Computed values

At the DFT (r2SCAN) level, chlorine interstitial in low-density a-InGaZnO₄ with a density of 5.53 g cm⁻³ (charge -1, as a chloride ion, with Cl bonded to Zn at 2.32 Å) (remark: a learned potential made the glass) shows an ω_max of the defect (harmonic, host fixed) of 223 cm⁻¹ and a Bader charge q_Bader of that Cl of -0.70 e. At the DFT (r2SCAN) level, the F_O defect in a-In-Zn-O (In/Zn = 1/5) (charge -1, as a fluoride ion, with two electrons trapped near it, with F bonded to Zn at 1.95 Å, Zn at 2.10 Å, In at 2.16 Å) (remark: a learned potential made the glass; in a larger cell the conduction band may take its electrons) shows an ω_max of the defect (harmonic, host fixed) of 442 cm⁻¹ and a Bader charge q_Bader of that F of -0.81 e. At the DFT (r2SCAN) level, Cl_O in amorphous In-Ga-Zn-O (In:Ga:Zn = 1:4:1) (charge -1, as a chloride ion, with two electrons trapped near it, with Cl bonded to Zn at 2.32 Å, In at 2.51 Å, Ga at 2.53 Å) (remark: a learned potential made the glass) shows an ω_max of the defect (harmonic, host fixed) of 280 cm⁻¹ and a Bader charge q_Bader of that Cl of -0.64 e. According to DFT (r2SCAN), the F_O defect in a-In-Ga-O (In/Ga = 1/2) (charge +1, as a fluoride ion, with F bonded to Ga at 1.91 Å) (remark: a learned potential made the glass) has an ω_max of the defect (harmonic, host fixed) of 404 cm⁻¹ and a Bader charge q_Bader of that F of -0.81 e. At the DFT (r2SCAN) level, interstitial F in amorphous In-Ga oxide (In:Ga = 3:1) (charge -1, as a fluoride ion, with F bonded to In at 2.09 Å, In at 2.34 Å, In at 2.37 Å) (remark: a learned potential made the glass) shows an ω_max of the defect (harmonic, host fixed) of 411 cm⁻¹ and a Bader charge q_Bader of that F of -0.79 e. At the DFT (r2SCAN) level, F on O's site in amorphous In-Ga-Zn oxide (In:Ga:Zn = 1:3:6) (charge +1, as a fluoride ion, with F bonded to In at 2.19 Å, In at 2.42 Å, In at 2.53 Å) (remark: a learned potential made the glass) shows an ω_max of the defect (harmonic, host fixed) of 315 cm⁻¹ and a Bader charge q_Bader of that F of -0.81 e. At the DFT (r2SCAN) level, F on O's site in amorphous In-Ga-Zn oxide (In:Ga:Zn = 5:1:6) (charge -1, as a fluoride ion, with two electrons trapped near it, with F bonded to Zn at 1.99 Å, Zn at 2.04 Å, Zn at 2.11 Å, Zn at 2.41 Å) (remark: a learned potential made the glass; in a larger cell the conduction band may take its electrons) shows an ω_max of the defect (harmonic, host fixed) of 373 cm⁻¹ and a Bader charge q_Bader of that F of -0.80 e. According to DFT (r2SCAN), F_O in amorphous In-Ga-Zn-O (In:Ga:Zn = 1:2:1) (charge -1, as a fluoride ion, with two electrons trapped near it, with F bonded to Zn at 2.06 Å, Zn at 2.18 Å, In at 2.37 Å) (remark: a learned potential made the glass; the ion has left its site, so it's more like an interstitial near a neutral vacancy) has an ω_max of the defect (harmonic, host fixed) of 318 cm⁻¹ and a Bader charge q_Bader of that F of -0.81 e. According to DFT (r2SCAN), the Cl_O defect in a-Ga-Zn-O (Ga/Zn = 5/1) (charge +1, as a chloride ion, with Cl bonded to Ga at 2.26 Å, Ga at 2.31 Å) (remark: a learned potential made the glass) has an ω_max of the defect (harmonic, host fixed) of 342 cm⁻¹ and a Bader charge q_Bader of that Cl of -0.63 e. According to DFT (r2SCAN), N_O in amorphous In-Ga-Zn-O (In:Ga:Zn = 3:1:2) (charge -1, as a nitride ion, with N bonded to Zn at 1.91 Å, Zn at 1.99 Å, In at 2.17 Å, In at 2.22 Å) (remark: a learned potential made the glass) has an ω_max of the defect (harmonic, host fixed) of 613 cm⁻¹ and a Bader charge q_Bader of that N of -1.50 e. According to DFT (r2SCAN), F on O's site in amorphous In-Ga-Zn oxide (In:Ga:Zn = 5:1:3) (charge -1, as a fluoride ion, with two electrons trapped near it, with F bonded to In at 2.12 Å, In at 2.19 Å) (remark: a learned potential made the glass; in a larger cell the conduction band may take its electrons) has an ω_max of the defect (harmonic, host fixed) of 393 cm⁻¹ and a Bader charge q_Bader of that F of -0.79 e. At the DFT (r2SCAN) level, the Cl_O defect in a-In-Zn-O (In/Zn = 1/3) (charge +1, as a chloride ion, with Cl bonded to In at 2.42 Å, Zn at 2.54 Å, In at 2.57 Å, In at 3.00 Å) (remark: a learned potential made the glass) shows an ω_max of the defect (harmonic, host fixed) of 331 cm⁻¹ and a Bader charge q_Bader of that Cl of -0.62 e.